formula  space group  functional  absolute local spin moment on Cu with SOC included and 4f moments omitted [μ_B]
Ho2CuS2O14Te2  P-1, no. 2  DFT (r2SCAN)  0.68